At the DD-r2SCAN level, the H-Y pair (H_i–Y_Hf) in monoclinic HfO2 (P21/c, no. 14) (net spin 1 μB at charge +1 and 0 μB at charge 0) (remark: the host also self-traps holes; such values missed their lab check) shows a vertical photoionization energy (hole release from charge +1) of 2.17 eV.

According to r2SCAN, interstitial H in non-crystalline In-Si oxide of metal ratio In:Si = 14:1 (charge -1, as a hydroxyl whose O is bonded to In at 2.28 Å, In at 2.33 Å, In at 2.36 Å, with the next O 2.11 Å from H) (remark: a learned potential made the glass; this method's wavenumbers just missed their lab check) has a harmonic O-H stretch wavenumber of 3566 cm-1, a O-H bond length of 0.974 Å and a Bader charge of H of 0.57 e.

According to RPBE//rev-vdW-DF2, cyclo-C(CH2CH3)(SiH2)CHCHCHCH adsorbed on the Co/Si-terminated CoSi2(110) surface (remark: the same calculation in rev-vdW-DF2 missed its lab check) has a formation energy (against CH4(g), SiH4(g) and H2(g)) of 7.85 eV.

At the r2SCAN level, Pd diffusing by the vacancy mechanism in MoSi2 (I4/mmm, no. 139) (on Mo's site, paired with a vacancy of Mo) shows a magnetic moment of Pd (at the transition state) of 0 μB, a relaxation volume (at the transition state) of 9.9 Å³, a shortest Pd-Si distance (at the transition state) of 2.50 Å and a shortest Pd-Mo distance (at the transition state) of 3.03 Å.

According to r2SCAN+rVV10, a gain peak (mostly the O-H stretch of weakly hydrogen-bonded OH bonded to Si and Sn) in the infrared difference spectrum (after less before, reacting groups only, field normal to the surface, 20 cm-1 line width) of the step Sn-O-H* + HfCl4 → Sn-O-HfCl3* + HCl (earlier: SnCl4 binds at O-H and loses Cl as HCl, then H2O replaces the grafted group's Cl with OH, releasing HCl (three times)) on α-cristobalite SiO2(101) surface with 4.9 single silanol groups per nm² (1.6 nm² cell) (remark: such values missed their lab check in r2SCAN+rVV10; the product may have lower forms) has a harmonic wavenumber of 3501 cm-1.

According to transition-state theory on r2SCAN+rVV10, the reaction Ge-Se + NH3 → Ge-NH2 + H-Se of one molecule with one Ge-Se bond in non-crystalline GeSe (at one 2.43 Å bond picked for a low transition state, with the attacked Ge bonded to 2 Se and 2 Ge, and the leaving Se to 2 Ge at an angle of 94° to the bond) (remark: not checked against measurements; a learned potential made the glass; the highest of 2 saddles; no tunnelling or back reaction) has a log10 of the prefactor in s⁻¹ (including the zero-point term, 25 °C) of 14.8, a log10 of the rate constant in s⁻¹ (once the molecule is beside the bond, 400 °C) of 3.1, a log10 of the rate per bond in s⁻¹ (in equilibrium with the gas at 1 bar, 400 °C) of -2.3, a log10 of the prefactor in s⁻¹ (including the zero-point term, 400 °C) of 13.5, a log10 of the rate constant in s⁻¹ (once the molecule is beside the bond, 900 °C) of 7.2 and a log10 of the rate per bond in s⁻¹ (in equilibrium with the gas at 1 bar, 900 °C) of 1.2.

According to DD-RSH-CAM, the Ar interstitial (Ar_i) in cubic La2O3 (Ia-3, no. 206) (remark: the carriers may be the host's own; a lower state may be missing; this method missed its lab check) has a lowest stable charge of -1 e.

According to LAK on r2SCAN geometries, an O atom (bonded to 2 In and 2 Zn at 1.96 to 2.42 Å) in amorphous indium zinc oxide with an atomic In:Zn ratio of 2:1 (defect-free, quenched sample 7) (remark: such values missed their lab check; a learned potential made the glass) has a quadrupole coupling C_Q of ¹⁷O of -1.53 MHz.

At the PBEsol ΔSCF on r2SCAN+rVV10 geometries level, a surface Ru atom (bonded to 3 H and 9 Ru, and to Si of the adsorbate; 0.2 Å above the adsorbate-free surface's top heavy atom) beside intact adsorbed SiCl2 on 1 ML H(fcc)/Ru(0001) (coverage 0.99 per nm²) (remark: its lab check passed, but had no case like this; a bond of the surface opens) shows a core-level Ru 3d5/2 binding energy (from the Fermi level, calibrated to one measured line) of 279.97 eV and a core-level Ru 3d5/2 binding-energy shift (relative to the substrate's own line) of -0.02 eV.

According to r2SCAN+rVV10//rev-vdW-DF2, the reaction Ti(N(CH3)2)4(g) + 7 AlH3(N(CH3)3)(g) → Al3Ti(s) + 4 AlH2(N(CH3)2)(g) + 7 N(CH3)3(g) + 13/2 H2(g) (remark: this method missed its lab check, putting depositions too far uphill) has an electronic reaction energy of 2.77 eV, a reaction free energy with each gas at 1 bar (200 °C) of -3.45 eV, a reaction free energy with each gas at 1 bar (300 °C) of -4.63 eV and a reaction free energy with each gas at 1 bar (400 °C) of -5.82 eV.

According to optB88-vdW//rev-vdW-DF2, the reaction AlH3(N(CH3)3)* → AlH2(N(CH3)3)* + H* on Al-terminated θ-CuAl2(001) precovered with 0.5 iPr-amd per nm² (1.83 nm² cell, iPr-amd: N,N'-diisopropylacetamidinate) (remark: the same calculation in rev-vdW-DF2 missed its lab check on clean surfaces' barriers; the clean surface's cell may differ in width) has an energy of the transition state less that on the clean surface, both relative to the gas of 0.08 eV.

According to HSE06//r2SCAN+rVV10, the removal of one surface atom as ZrCl4(g) on hydroxylated m-ZrO2 (001) surface, bridging OH density 7.5 nm⁻², following replacement of 5.6 OH nm⁻² by Cl (1.07 nm² cell) (remark: not checked against measurements; an upper bound) has a removal energy (at the easiest site found, with any ligands taken from the surface) of 2.18 eV.

According to RPBE, an individual Ta atom on the (110) surface of V (remark: the same calculation in r2SCAN+rVV10 missed its lab check on barriers; the program warned about an electronic state; the slab's magnetism may be an artefact) has a hopping diffusion barrier in the easiest direction of 0.214 eV.

At the r2SCAN+rVV10//rev-vdW-DF2 level, the fragmentation of adsorbed TiI4 into adsorbed TiI3 and one iodine adatom on the Si-terminated (111) face of C54 TiSi2 precovered with hydrogen at an areal density of 17.6 atoms/nm² (1.36 nm² cell) (remark: the same calculation in rev-vdW-DF2 missed its lab check on clean surfaces' barriers; the layer has a lower arrangement that the search missed; the saddle has no imaginary mode on a rigid slab; the surface itself rearranges; the layer rearranges into a lower form than its reference; the search may have missed a lower arrangement of the layer; may include a further rebuilding of the surface; it binds differently on the clean surface; the clean surface's value is doubtful) shows an energy of the transition state less that on the clean surface, both relative to the gas of 1.54 eV.

At the RPBE-D3(0) on r2SCAN+rVV10 geometries level, one He atom on free-standing monolayer 1H-WS2 with a vacancy of one W and three of its S neighbours (cut from the upper face) (remark: r2SCAN+rVV10 missed its lab check on the few such cases measured; the defect has reconstructed, with an atom moved to another site) shows an adsorption energy (in its physisorption well on the upper side, negative if bound) of -0.035 eV and an adsorption energy (in its physisorption well on the way out below, negative if bound) of -0.041 eV.

At the HSE06 level, an oxygen divacancy (V_O–V_O) in corundum (Al2O3) (net spin 0 μB at charge 0 and 1 μB at charge -1) (remark: such values missed their lab check) shows an emission width at 0 K (hole capture at charge -1) of 0.64 eV.

According to r2SCAN ΔSCF on r2SCAN+rVV10 geometries, a Si atom (in Cl5Si2; bonded to 3 Cl and Si) of the adsorbed product of the step S-H* + Si2Cl6 → S-Si(SiCl3)Cl2* + HCl (SiCl3 = trichlorosilyl) on sphalerite-type ZnS(110) with one H2S for each top-layer Zn, one third of them dissociated into SH and H (coverage 0.82 per nm²) (remark: not checked against measurements; the surface is metastable, as it has a lower form; the product may have lower forms) has a core-level Si 2p3/2 binding-energy shift (relative to Si bonded to 3 Cl and Si in gaseous Si2Cl6) of -1.44 eV, an initial-state part of the Si 2p3/2 shift (relative to Si bonded to 3 Cl and Si in gaseous Si2Cl6) of -0.40 eV and a final-state (screening) part of the Si 2p3/2 shift (relative to Si bonded to 3 Cl and Si in gaseous Si2Cl6) of -1.04 eV.

According to PW6B95-D3(BJ)//ωB97X-D3(BJ), the reaction CrO2Cl2 + HN(CH3)2 → CrO2(N(CH3)2)Cl + HCl in the gas phase (remark: the same calculation in ωB97M-V missed its lab check on transition metals' reaction enthalpies) has a reaction enthalpy at 298 K of -25.1 kJ/mol.

At the r2SCAN on r2SCAN+rVV10 geometries level, an F atom (bonded to C; F-C 1.33 Å; one of 6 alike) of intact adsorbed octafluorocyclobutane on bare (0001) face of beta-Si3N4 (coverage 0.67 per nm²) (remark: the surface is metastable, as it has a lower form; at best metastable, as a reacted form is lower) shows a Bader charge of F (ground state) of -0.65 e and a range of the initial-state F 1s shifts over the like atoms (highest less lowest) of 0.23 eV.

According to optB88-vdW on rev-vdW-DF2 geometries, an ordered monolayer of the phosphonic acid C2H7O3P (R-PO(OH)2 → RPO3H* + ½ H2, R = ethyl) on bare (110)-oriented RuAl surface (remark: this kind of calculation missed its lab check; r2SCAN+rVV10's magnetism here may be an artefact) has a packing density with the lowest energy per molecule (out of 3.19 and 3.99) of 3.99 molecules/nm².

At the PBEsol level, the band of the N-H stretch of NH bonded to three Ti (7 modes per cell) at the reacting site before the step N-H* + MoO2Cl2 → N-MoO2Cl* + HCl on TiN(111) (1 ML NH on the next-layer N sites) (0.9 nm² cell) (remark: not checked against measurements; an idealized termination) shows an infrared intensity (per cell, field normal to the surface) of 5.4 km/mol.

At the transition-state theory on PBEsol with r2SCAN+rVV10's prefactor level, one adsorbed zinc atom at a step with a triangular microfacet (B type) on the (111) surface of gold (remark: the same calculation in r2SCAN+rVV10 missed its lab check on barriers; the prefactor is assumed, and may be tenfold off; only a scale, as the barrier is under 3 kT) shows a rate per path of descending the step by exchange (400 °C) of 9.6e+10 s⁻¹.

According to PBEsol, hexagonal Al0.67Sc0.33N (layered, basal planes fixed flat) with site occupancies of 2.08% Zn (cation) and 2.08% O (anion) (stress-free, one quasi-random Al31Sc16ZnN47O cell) (remark: not checked against measurements) has an energy relative to the wurtzite phase of 41.3 meV per formula unit.

At the PW6B95-D3(BJ)//ωB97X-D3(BJ) level, the gas-phase insertion reaction of SiHCl with AlF3 giving Al(SiHClF)F2 (remark: the same calculation in ωB97M-V missed its lab check on activation energies) shows an activation enthalpy at 298 K (from separated reactants, singlet path) of -79.1 kJ/mol.